1. tetragonal Mn3Ge (I4/mmm): DFT (r2SCAN) axial strain εa (%) at a volume strain of 1% 0.26, Δc/c0 in percent at a ΔV/V0 of 1% 0.48
2. MoNiP8 (P-31c): DFT (r2SCAN) axial strain εa (%) at a volume strain of 1% 0.34, Δc/c0 in percent at a ΔV/V0 of 1% 0.32
3. SrCuP (strontium copper phosphide) (P63/mmc, hexagonal): DFT (r2SCAN) axial strain εa (%) at a volume strain of 1% 0.27, Δc/c0 in percent at a ΔV/V0 of 1% 0.45
4. CaSeO3 (P21/c, monoclinic): DFT (r2SCAN) axial strain εa (%) at a volume strain of 1% 0.55, axial strain εb (%) at a volume strain of 1% 0.19, Δc/c0 in percent at a ΔV/V0 of 1% 0.25